DFT results

Compound & System & Method & Remark & Result \\
\hline
the reaction CoH(PF3)4* → Co(PF3)4* + H* on Co/Si-terminated CoSi(100) precovered with 2.6 N(CH3)2 per nm² & 1.56 nm² cell & RPBE//rev-vdW-DF2 & it may split as it lands; the reactant is unbound in this method, so this means little & reaction barrier measured from the adsorbed reactant 1.42 eV \\
decomposition of surface-bound CH2CH(CH2)O to surface-bound CH2CH(CH)O and hydrogen adatom on Ir(100) & - & r²SCAN+rVV10//rev-vdW-DF2 & the same calculation in rev-vdW-DF2 missed its lab check & reaction barrier measured from the adsorbed reactant 0.64 eV \\
the reaction Mo(CH2CHCH2)Cp(CO)2* → MoCp(CO)2* + CH2CHCH2* on Mo(321) precovered with 10.8 H per nm² & 1.67 nm² cell & RPBE//rev-vdW-DF2 & an adsorbate's ring lies on the surface, and has nearly left its metal; the reactant is unbound in this method, so this means little; the top lies below the separated reactants or products & reaction barrier measured from the adsorbed reactant -0.29 eV \\
reaction HBr* → Br* + H* on Sc/Si-terminated ScSi(010) (axes c < a < b) & - & optB88-vdW//rev-vdW-DF2 & the same calculation in rev-vdW-DF2 missed its lab check; the saddle is mainly another motion than the bond's breaking & reaction barrier measured from the adsorbed reactant 0.03 eV; ETS − E(gas-phase reactant) -0.47 eV \\
SiH3CH3(ads) → SiH2CH3(ads) + H(ads) on Si-terminated CoSi2(111), iPr-dad-precovered at 0.7 nm⁻² & 1.49 nm² cell, iPr-dad: 1,4-diisopropyl-1,4-diazabutadiene & rev-vdW-DF2 & this method missed its lab check on clean surfaces' barriers; DFT didn't follow the whole path; an earlier saddle may be higher & reaction barrier measured from the adsorbed reactant 0.04 eV; reverse reaction barrier with respect to separately adsorbed products 0.96 eV \\
reaction AlH(iPr-amd)* → AlH* + iPr-amd* on Al-terminated NiAl(100) & iPr-amd: N,N'-diisopropylacetamidinate & r²SCAN+rVV10//rev-vdW-DF2 & the same calculation in rev-vdW-DF2 missed its lab check; the barrier may be too low, as DFT didn't follow the whole path & reaction barrier measured from the adsorbed reactant 0.93 eV \\
O2(ads) → 2 O(ads) on Rh(111) covered with 9.9 CO nm⁻² & 1.01 nm² cell & optB88-vdW//rev-vdW-DF2 & the same calculation in rev-vdW-DF2 missed its lab check on clean surfaces' barriers & reaction barrier measured from the adsorbed reactant 0.16 eV; reverse reaction barrier with respect to separately adsorbed products 2.46 eV; change in transition-state energy from the clean surface, with both energies relative to the gas 0.72 eV \\
dissociation of adsorbed cyclo[CH2CH2CH2CHCH] into cyclo[CH2CH2CHCHCH]* and H* on Hf/N-terminated HfN(100) & - & r²SCAN+rVV10//rev-vdW-DF2 & the same calculation in rev-vdW-DF2 missed its lab check & reaction barrier measured from the adsorbed reactant 0.90 eV; ETS − E(gas-phase reactant) -0.71 eV \\